Formula & Case & Method & Remark & lg(k/s⁻¹) per bond from Eyring theory at 80 °C and c(etchant) = 1 mol/L \\
\hline
NH$_3$-assisted hydrolysis of the Si–Si bond in the silicon cluster model SiF$_3$-SiH$_3$ in aqueous solution & 1 M etchant, 3 more waters treated explicitly, associative channel & r2SCAN-D4/SMD//B3LYP-D4 & this method missed its lab check; the change with temperature is unreliable & 2.3 \\